With transition-state theory on rev-vdW-DF2//r²SCAN+rVV10, we obtain for the reaction [C2H5O]* + Hf(NMe2)4 → NMe2* + [C2H5O]Hf(NMe2)3 (Hf(NMe2)4 = tetrakis(dimethylamido)hafnium) at a full inhibitor layer of ethanol (bound by EtOH → C2H5O* + ½ H2; 5.7 per nm²) on bare Ru(0001) (1.57 nm² cell, gas at 10 Pa) (remark: not checked against measurements; from a constrained structure, not a true saddle; the separated products may be too high; the top may be a constrained point on the way into the layer; with estimated vibrations) a log10 of the net rate per site in s⁻¹, ignoring competing reactions (150 °C) of -22.5, a log10 of the net rate per site in s⁻¹, ignoring competing reactions (250 °C) of -19.4 and a log10 of the net rate per site in s⁻¹, ignoring competing reactions (350 °C) of -17.3.
Calculations on the reaction RuCp2 → C10H9Ru* + H* (by C-H scission, on the surface's metal atoms; RuCp2 = bis(cyclopentadienyl)ruthenium) at a full inhibitor layer of acetylacetone (enol) (bound by Hacac → C5H7O2* + ½ H2; 3.4 per nm²) on TiN (100), bare (1.78 nm² cell, gas at 10 Pa) with transition-state theory on r²SCAN+rVV10 (remark: not checked against measurements; from a constrained structure, not a true saddle; the final products' energy is unknown; with estimated vibrations) yield a log10 of the net rate per site in s⁻¹, ignoring competing reactions (150 °C) of -59.2, a log10 of the net rate per site in s⁻¹, ignoring competing reactions (250 °C) of -47.8 and a log10 of the net rate per site in s⁻¹, ignoring competing reactions (350 °C) of -40.1.
With transition-state theory on rev-vdW-DF2//r²SCAN+rVV10, we obtain for the reaction O-H* + HfI4 → O-HfI3* + HI at a full inhibitor layer of bis(dimethylamino)dimethylsilane (bound by SiMe2(NMe2)2 + H* → SiC4H12N* + C2H7N; 1.7 per nm²), less one molecule per cell, on a-HfO2 (6.7 OH/nm²) (1.19 nm² cell, gas at 10 Pa) (remark: not checked against measurements; from a constrained structure, not a true saddle; one patch of a glass that a learned potential made; other bonds change too; the top may be a constrained point on the way into the layer; with estimated vibrations) a log10 of the net rate per site in s⁻¹, ignoring competing reactions (150 °C) of 4.0, a log10 of the net rate per site in s⁻¹, ignoring competing reactions (250 °C) of 3.9 and a log10 of the net rate per site in s⁻¹, ignoring competing reactions (350 °C) of 3.5.
With transition-state theory on r²SCAN+rVV10, we obtain for the reaction [C5HF6O2]* + MoCl5 → Cl* + [C5HF6O2]MoCl4 at a full inhibitor layer of hexafluoroacetylacetone (enol) (bound by Hhfac + NH2* → C5HO2F6* + NH3; 1.7 per nm²) on amorphous Si3N4 surface with 4.3 NH2 nm⁻² and 4.3 NH nm⁻² (1.16 nm² cell, gas at 10 Pa) (remark: not checked against measurements; a higher saddle may lie on the way; its edge-sharing tetrahedra may be unusually reactive; one patch of a glass that a learned potential made; the slab has a lower form; with estimated vibrations) a log10 of the net rate per site in s⁻¹, ignoring competing reactions (250 °C) of -18.7, a log10 of the net rate per site in s⁻¹, ignoring competing reactions (400 °C) of -14.8 and a log10 of the net rate per site in s⁻¹, ignoring competing reactions (550 °C) of -12.3.
With transition-state theory on ωB97M-V//r²SCAN+rVV10, we obtain for the reaction Mo(CO)5* + H2 → Mo(CO)4(H2)* + CO on hydroxylated monoclinic ZrO2(-111), with 4.5 bridging OH per nm², carrying the product of Mo(CO)6 → Mo(CO)5* + CO (1.33 nm² cell, gas at 10 Pa) (remark: not checked against measurements; the ligand could probably leave far faster unaided) a log10 of the net rate per site in s⁻¹, ignoring competing reactions (150 °C) of -5.5, a log10 of the net rate per site in s⁻¹, ignoring competing reactions (250 °C) of -3.5, a log10 of the net rate per site in s⁻¹, ignoring competing reactions (350 °C) of -2.1 and a log10 of the net rate per site in s⁻¹, ignoring competing reactions (450 °C) of -1.1.
With transition-state theory on rev-vdW-DF2//r²SCAN+rVV10, we obtain for the reaction [C4H9O3P]H* + Hf(NEtMe)4 → [C4H9O3P]Hf(NEtMe)3* + HNEtMe (Hf(NEtMe)4 = tetrakis(ethylmethylamido)hafnium) at a full inhibitor layer of butylphosphonic acid (bound by BuPO3H2 → PC4H10O3* + ½ H2; 5.4 per nm²), less one molecule per cell, on Cu(111) (clean surface) (1.48 nm² cell, gas at 10 Pa) (remark: not checked against measurements; a chelated product may be lower; a product has no bond to the surface, and might desorb; an unconfirmed saddle; the reference layer relaxed to a lower form; the separated products may be too high; with estimated vibrations) a log10 of the net rate per site in s⁻¹, ignoring competing reactions (150 °C) of -21.5, a log10 of the net rate per site in s⁻¹, ignoring competing reactions (250 °C) of -18.5 and a log10 of the net rate per site in s⁻¹, ignoring competing reactions (350 °C) of -16.5.
With transition-state theory on HSE06-D3(BJ)//r²SCAN+rVV10, we obtain for the reaction O-[C3H9Si]* + MoCp2H2 → O-MoH(C5H5)2* + [C3H9Si]H (MoCp2H2 = bis(cyclopentadienyl)dihydridomolybdenum) at a full inhibitor layer of (dimethylamino)trimethylsilane (bound by SiMe3(NMe2) + H* → SiC3H9* + C2H7N; 2.8 per nm²), less one molecule per cell, on a-SiO2 (4.1 OH/nm²) (1.45 nm² cell, gas at 10 Pa) (remark: not checked against measurements; from a constrained structure, not a true saddle; one patch of a glass that a learned potential made; the slab has a lower form; with estimated vibrations) a log10 of the net rate per site in s⁻¹, ignoring competing reactions (150 °C) of -32.3, a log10 of the net rate per site in s⁻¹, ignoring competing reactions (250 °C) of -26.2 and a log10 of the net rate per site in s⁻¹, ignoring competing reactions (350 °C) of -22.1.
With transition-state theory on r²SCAN+rVV10, we obtain for the reaction Hf(NMe2)4 → Hf(NMe2)3* + NMe2* (Hf(NMe2)4 = tetrakis(dimethylamido)hafnium) at a full inhibitor layer of ethanol (bound by EtOH + OH* → C2H5O* + H2O; 5.6 per nm²), less one molecule per cell, on Cu2O(100) with 5.6 bridging OH/nm² (model of native copper oxide) (1.43 nm² cell, gas at 10 Pa) (remark: not checked against measurements; an unconfirmed saddle; other bonds change too; the product can fall back, so it assumes a further step that takes 1 s; with estimated vibrations) a log10 of the net rate per site in s⁻¹, ignoring competing reactions (150 °C) of -24.8, a log10 of the net rate per site in s⁻¹, ignoring competing reactions (250 °C) of -23.8 and a log10 of the net rate per site in s⁻¹, ignoring competing reactions (350 °C) of -23.1.
Calculations on the reaction [C5H4N]* + Mo(cht)(CO)3 → [C5H4N]Mo(cht)(CO)2* + CO (Mo(cht)(CO)3 = tricarbonyl(cycloheptatriene)molybdenum) at a full inhibitor layer of pyridine (bound by pyridine → C5H4N* + ½ H2; 4.6 per nm²) on Mo(110) (clean surface) (1.54 nm² cell, gas at 10 Pa) with transition-state theory on optB88-vdW//r²SCAN+rVV10 (remark: not checked against measurements; a higher saddle may lie on the way; a spectator ligand has slipped on or left its metal; from a constrained structure, not a true saddle; with estimated vibrations) yield a log10 of the net rate per site in s⁻¹, ignoring competing reactions (150 °C) of -53.3, a log10 of the net rate per site in s⁻¹, ignoring competing reactions (250 °C) of -43.9 and a log10 of the net rate per site in s⁻¹, ignoring competing reactions (350 °C) of -37.4.
With transition-state theory on r²SCAN+rVV10, we obtain for the reaction PH3 → PH2* + H* on bare Si0.5Ge0.5(100), with buckled dimers (p(2×2)) (1.22 nm² cell, gas at 10 Pa) (remark: this method missed its lab check on sticking probabilities; a by-product's leaving isn't counted; a lower path may exist; one random arrangement of the alloy; the product can fall back, so it assumes a further step that takes 1 s) a log10 of the net rate per site in s⁻¹, ignoring competing reactions (150 °C) of 4.6, a log10 of the net rate per site in s⁻¹, ignoring competing reactions (250 °C) of 3.9, a log10 of the net rate per site in s⁻¹, ignoring competing reactions (350 °C) of 1.8 and a log10 of the net rate per site in s⁻¹, ignoring competing reactions (450 °C) of 0.0.
Calculations on the reaction HfCp(NMe2)3 → Hf(C5H5)(NMe2)2* + NMe2* (HfCp(NMe2)3 = (cyclopentadienyl)tris(dimethylamido)hafnium) at a full inhibitor layer of trimethylamine (bound by NMe3 → C3H8N* + ½ H2; 3.4 per nm²), less one molecule per cell, on W(110) (clean surface) (1.48 nm² cell, gas at 10 Pa) with transition-state theory on r²SCAN+rVV10 (remark: not checked against measurements; from a constrained structure, not a true saddle; the final products' energy is unknown; the inhibitors move aside, over an unknown barrier; with estimated vibrations) yield a log10 of the net rate per site in s⁻¹, ignoring competing reactions (150 °C) of -33.7, a log10 of the net rate per site in s⁻¹, ignoring competing reactions (250 °C) of -28.6 and a log10 of the net rate per site in s⁻¹, ignoring competing reactions (350 °C) of -25.1.
Calculations on the reaction O-[C3H9Si]* + MoO2Cl2 → O-MoO2Cl* + [C3H9Si]Cl at a full inhibitor layer of chlorotrimethylsilane (bound by SiMe3Cl + H* → SiC3H9* + HCl; 2.7 per nm²), less one molecule per cell, on a-Al2O3 (7.2 OH/nm²) (1.11 nm² cell, gas at 10 Pa) with transition-state theory on r²SCAN+rVV10 (remark: not checked against measurements; one patch of a glass that a learned potential made; the slab has a lower form; with estimated vibrations) yield a log10 of the net rate per site in s⁻¹, ignoring competing reactions (250 °C) of -4.3, a log10 of the net rate per site in s⁻¹, ignoring competing reactions (400 °C) of -3.8 and a log10 of the net rate per site in s⁻¹, ignoring competing reactions (550 °C) of -3.4.